Simulation summary

formula & case & method & remark & result \\
\hline
Cu (111), bare & RuO4 adsorbed on a full inhibitor layer of butyl(dimethylamino)dimethylsilane (bound by SiMe2(nBu)(NMe2) → SiC8H20N* + ½ H2; 1.3 per nm²), lateral cell area: 1.48 nm² & transition-state theory on rev-vdW-DF2//r2SCAN+rVV10 & not checked against measurements; with estimated vibrations & Arrhenius Ea for molecular desorption at 250 °C 2.99 eV; log10 of the rate coefficient for molecular desorption in s⁻¹ at 150 °C -18.7; log10 of the rate coefficient for molecular desorption in s⁻¹ at 250 °C -11.8; log10 of the rate coefficient for molecular desorption in s⁻¹ at 350 °C -7.2 \\
amorphous HfO₂ film surface with an areal OH density of 6.7/nm² & reaction O-[C6H15Si]* + Hf(NMe2)4 → O-Hf(NMe2)3* + [C6H15Si]NMe2 (Hf(NMe2)4 = tetrakis(dimethylamido)hafnium) at a full inhibitor layer of butyl(dimethylamino)dimethylsilane (bound by SiMe2(nBu)(NMe2) + H* → SiC6H15* + C2H7N; 2.5 per nm²), less one molecule per cell,, 1.19 nm² supercell, gas pressure 10 Pa & transition-state theory on HSE06-D3(BJ)//r2SCAN+rVV10 & not checked against measurements; from a constrained structure, not a true saddle; one patch of a glass that a learned potential made; with estimated vibrations & log k (base 10, k in s⁻¹) for the surface reaction from the adsorbed state at 250 °C -5.2 \\
Ru (101̄0), bare & RuO4 adsorbed, 0.92 nm² supercell, gas pressure 10 Pa & transition-state theory on r2SCAN+rVV10 & a bond of the adsorbed molecule is much longer than in the gas; r2SCAN+rVV10's magnetism here may be an artefact & log10 θ_mol,eq (fractional, non-reactive) at 250 °C 0.0 \\
amorphous InGaZnO₄ film surface with an areal OH density of 6.9/nm² & reaction O-H* + Ru(PhEt)(Et-chd) → O-Ru(Et-chd)(PhEt·H)* (Ru(PhEt)(Et-chd) = (1-ethyl-1,4-cyclohexadiene)(ethylbenzene)ruthenium), lateral cell area: 1.16 nm² & HSE06-D3(BJ)//r2SCAN+rVV10 & not checked against measurements; one patch of a glass that a learned potential made; the slab has a lower form & reaction energy from the separated reactants to the adsorbed products -0.47 eV \\
clean TiN(100) surface & reaction ZrCp(NMe2)3 → Zr(C5H5)(NMe2)2* + NMe2* (ZrCp(NMe2)3 = (cyclopentadienyl)tris(dimethylamido)zirconium) at a full inhibitor layer of aniline (bound by aniline → C6H6N* + ½ H2; 4.5 per nm²), less one molecule per cell,, lateral cell area: 1.78 nm² & optB88-vdW//r2SCAN+rVV10 & not checked against measurements & apparent activation energy relative to the separated reactants 0.84 eV; reaction barrier from the adsorbed state 1.88 eV; TS energy on the inhibited surface relative to that on the uninhibited surface, each at its best site 2.27 eV; reaction energy from the separated reactants to the adsorbed products -0.73 eV \\
amorphous Si3N4 with 4.3 F and 4.3 NH per nm² & reaction Mo(PhEt)2 → Mo(PhEt)* + PhEt (Mo(PhEt)2 = bis(ethylbenzene)molybdenum), 1.16 nm² cell & HSE06-D3(BJ)//r2SCAN+rVV10 & r2SCAN+rVV10 missed its lab check on barriers; a lower path may exist; a structure isn't fully relaxed; from a constrained structure, not a true saddle; its edge-sharing tetrahedra may be unusually reactive; one patch of a glass that a learned potential made; the slab has a lower form & apparent activation energy relative to the separated reactants 0.93 eV \\
hydroxylated rutile SnO₂(110), with 4.7 terminal OH and 4.7 bridging OH per nm² & reaction O-H* + Ru(dmbd)(CO)3 → O-Ru(CO)3(dmbd·H)* (Ru(dmbd)(CO)3 = tricarbonyl(2,3-dimethylbutadiene)ruthenium), 1.29 nm² supercell, gas pressure 10 Pa & transition-state theory on r2SCAN+rVV10 & this method missed its lab check on sticking probabilities; other bonds change too; sensitive to the slab's thickness; the product can fall back, so it assumes a further step that takes 1 s; the saddle may be that of another motion; with estimated vibrations & log10 of the net rate per site in s⁻¹ at 150 °C, ignoring competing reactions -10.6; log10 of the net rate per site in s⁻¹ at 250 °C, ignoring competing reactions -11.4; log10 of the net rate per site in s⁻¹ at 350 °C, ignoring competing reactions -12.0; log10 of the net rate per site in s⁻¹ at 450 °C, ignoring competing reactions -12.4 \\
amorphous MoO₃ slab with a surface OH density of 4.1 per nm², modeling the native oxide on molybdenum & tricarbonyl(trimethylenemethane)ruthenium adsorbed on a full inhibitor layer of aniline (bound by aniline + OH* → C6H6N* + H2O; 2.7 per nm²), lateral cell area: 1.46 nm² & rev-vdW-DF2//r2SCAN+rVV10 & not checked against measurements; one patch of a glass that a learned potential made & energy of molecular adsorption, with negative values meaning bound -0.69 eV \\
amorphous SiO₂ film surface with an areal OH density of 4.1/nm² & reaction CCTBA → Co2(CO)5(C6H10)* + CO (CCTBA = dicobalt hexacarbonyl tert-butylacetylene), lateral cell area: 1.45 nm² & HSE06-D3(BJ)//r2SCAN+rVV10 & r2SCAN+rVV10 missed its lab check on barriers; an approximate top, which may be no true saddle; an unconfirmed saddle; its electronic state is in doubt; one patch of a glass that a learned potential made; the saddle may be that of another motion; the slab has a lower form & apparent activation energy relative to the separated reactants 0.36 eV \\
W (110), bare & reaction Mo(PhEt)2 → C16H19Mo* + H* (by C-H scission; Mo(PhEt)2 = bis(ethylbenzene)molybdenum) at a full inhibitor layer of butanethiol (bound by BuSH → C4H9S* + ½ H2; 6.1 per nm²), less one molecule per cell,, lateral cell area: 1.48 nm² & optB88-vdW//r2SCAN+rVV10 & not checked against measurements; a structure isn't fully relaxed; an unconfirmed saddle; the reference layer relaxed to a lower form & apparent activation energy relative to the separated reactants 1.01 eV; TS energy on the inhibited surface relative to that on the uninhibited surface, each at its best site 3.90 eV \\
Mo(110) with a (2×1) array of threefold-coordinated O adatoms at a coverage of 0.5 ML & reaction [C4H9S]* + MoCl5 → Cl* + [C4H9S]MoCl4 at a full inhibitor layer of butanethiol (bound by BuSH → C4H9S* + ½ H2; 5.0 per nm²), 1.82 nm² supercell, gas pressure 10 Pa & transition-state theory on rev-vdW-DF2//r2SCAN+rVV10 & not checked against measurements; an unconfirmed saddle; each molecule is taken to wait as the bound ion; with estimated vibrations & common logarithm of the rate coefficient for the reverse process (per second) at 400 °C 0.0; log10 of the reactive sticking coefficient at 400 °C -8.5 \\
bare cubic TaN(100), distorted & trichloro(cyclopentadienyl)hafnium adsorbed, 1.54 nm² cell & transition-state theory on optB88-vdW//r2SCAN+rVV10 & not checked against measurements; a structure isn't fully relaxed; its electronic state is in doubt; the ideal slab's distortion is peculiar to this cell & Arrhenius Ea for molecular desorption at 250 °C 3.21 eV; log10 of the rate coefficient for molecular desorption in s⁻¹ at 150 °C -18.8; log10 of the rate coefficient for molecular desorption in s⁻¹ at 250 °C -11.5; log10 of the rate coefficient for molecular desorption in s⁻¹ at 350 °C -6.6; log10 of the rate coefficient for molecular desorption in s⁻¹ at 450 °C -3.0 \\
wurtzite CoO(0001) with 5.7 bridging OH per nm² (a model of cobalt's native oxide) & H2 adsorbed on a full inhibitor layer of bis(dimethylamino)dimethylsilane (bound by SiMe2(NMe2)2 + H* → SiC4H12N* + C2H7N; 2.8 per nm²), 1.40 nm² cell, gas at 10 Pa & transition-state theory on optB88-vdW//r2SCAN+rVV10 & r2SCAN+rVV10 missed its lab check on layers' densities and losses; this method nearly closes the oxide's gap & log10 θ_mol,eq (fractional, non-reactive) at 250 °C -6.5 \\
amorphous Al₂O₃ film surface with an areal OH density of 7.2/nm² & reaction Si2H6 → SiH2(SiH3)* + H* (with one of the surface's OH pulled off it and onto the Si, so that the unit has no bond to the surface), 1.11 nm² supercell, gas pressure 10 Pa & transition-state theory on HSE06-D3(BJ)//r2SCAN+rVV10 & r2SCAN+rVV10 missed its lab check on sticking probabilities; a lower path may exist; a product has no bond to the surface, and might desorb; includes a surface proton's move; one patch of a glass that a learned potential made; the product can fall back, so it assumes a further step that takes 1 s; the saddle may be that of another motion; the slab has a lower form; with estimated vibrations & log10 of the net rate per site in s⁻¹ at 150 °C, ignoring competing reactions -9.4; log10 of the net rate per site in s⁻¹ at 250 °C, ignoring competing reactions -10.2; log10 of the net rate per site in s⁻¹ at 350 °C, ignoring competing reactions -10.7; log10 of the net rate per site in s⁻¹ at 450 °C, ignoring competing reactions -11.1 \\
H-terminated Si₀.₅Ge₀.₅(100)-(2×1) (one H per dimer atom) & reaction Ge-H* + MoO2Cl2 → Ge-Cl* + MoHO2Cl, lateral cell area: 1.22 nm² & rev-vdW-DF2//r2SCAN+rVV10 & r2SCAN+rVV10 missed its lab check on barriers; one random arrangement of the alloy & reaction barrier from the adsorbed state 0.78 eV; apparent activation energy relative to the separated reactants 0.40 eV \\
disordered RuO₂ layer on Ru(0001), with 3.8 OH per nm² (a model of ruthenium's native oxide) & reaction C4H9S* → C4H8 + S* + H* at a full inhibitor layer of butanethiol (bound by BuSH + OH* → C4H9S* + H2O; 3.8 per nm²), lateral cell area: 1.57 nm² & transition-state theory on optB88-vdW//r2SCAN+rVV10 & r2SCAN+rVV10 missed its lab check on layers' densities and losses; its electronic state is in doubt; one patch of a glass that a learned potential made & Arrhenius activation energy for the forward reaction (250 °C) 1.50 eV; log10(kf/s⁻¹) at 250 °C -1.1; common logarithm of the rate coefficient for the reverse process (per second) at 250 °C 5.1; Arrhenius activation energy for desorption of the gaseous product at 250 °C 0.76 eV; decadic logarithm of the rate constant for release of the gaseous product from the surface in s⁻¹ at 250 °C 9.5 \\